Simulation summary

BaMn2O4 (P21/m, No. 11), at T = 300 K; r2SCAN+U; upper cut-off frequency enclosing 50% of the integrated spectral thermal conductivity κ(ω) for 100 nm grains 160 cm-1; upper cut-off frequency enclosing 90% of the integrated spectral thermal conductivity κ(ω) for 100 nm grains 398 cm-1
cobalt sesquioxide (Pbca, No. 61), at T = 300 K; r2SCAN+U; lattice thermal conductivity (κl) along [100] 71 W/(m·K); κL along b 63 W/(m·K); κ_lat (c axis) 49 W/(m·K)
HP-potassium triborate, p-type conduction; r2SCAN+SOC (remark: The holes are so heavy that they may hop rather than move in bands, which the calculation assumes); Seebeck coefficient at room temperature and a carrier concentration of 1e+18 cm⁻³ 702 μV/K; Seebeck coefficient at room temperature and a carrier concentration of 1e+19 cm⁻³ 503 μV/K; Seebeck coefficient at room temperature and a carrier concentration of 1e+20 cm⁻³ 307 μV/K; Seebeck coefficient at room temperature and a carrier concentration of 1e+21 cm⁻³ 121 μV/K
monocalcium gallate (Pna21, No. 33); HSE06; high-frequency relative permittivity 3.13; index of refraction 1.77; birefringence Δn 0.042; below-bandgap Fresnel reflectance 0.077; optical polarizability 9.04 Å³ per formula unit; vs experiment: CaGa2O4 (phase not stated): refractive index = 1.778 (at 589 nm, greatest principal value)
Ba5Cr5O14 (C2/m); r2SCAN+U; E_form -2.68 eV per atom
Cd3ZnSe4 (P-43m, No. 215); r2SCAN+rVV10 and r2SCAN; wavenumber ν̃ of the most intense IR line 174 cm-1; infrared intensity IIR of the strongest IR-active phonon 890 km/mol; total IR intensity 1304 km/mol; ωLO,max 221 cm-1
Ba2LuSbO6 (Fm-3m), at 300 K; r2SCAN; median mean free path of heat-carrying phonons 13 nm; thermal-conductivity-weighted median phonon group velocity 2.8 km s⁻¹; median heat-carrier lifetime 5.6 ps
LaIrGe3 (I4mm, No. 107); PBEsol+SOC; Tc (μ* = 0.10) 0.00 K; Tc (μ* = 0.16) 0.00 K
SrZrTeO6 (P-31c, No. 163); r2SCAN; Sr RMS displacement per axis at 0 K 0.042 Å; Zr RMS displacement per axis at 0 K 0.037 Å; Te RMS displacement per axis at 0 K 0.031 Å; O RMS displacement per axis at 0 K 0.057 Å
AgAlTe2 (I-42d); r2SCAN and r2SCAN+rVV10; static k value 9.4
LaCOB (Cm, No. 8), conduction electrons; r2SCAN+SOC; Seebeck coefficient at 900 K and a carrier concentration of 1e+18 cm⁻³ -682 μV/K; Seebeck coefficient at 900 K and a carrier concentration of 1e+19 cm⁻³ -484 μV/K; Seebeck coefficient at 900 K and a carrier concentration of 1e+20 cm⁻³ -287 μV/K; Seebeck coefficient at 900 K and a carrier concentration of 1e+21 cm⁻³ -96 μV/K
Y2MgGe2 (P4/mbm), electrons; HSE06+SOC; Seebeck coefficient at room temperature and a carrier concentration of 1e+18 cm⁻³ 1 μV/K; Seebeck coefficient at room temperature and a carrier concentration of 1e+19 cm⁻³ 1 μV/K; Seebeck coefficient at room temperature and a carrier concentration of 1e+20 cm⁻³ 1 μV/K; Seebeck coefficient at room temperature and a carrier concentration of 1e+21 cm⁻³ 3 μV/K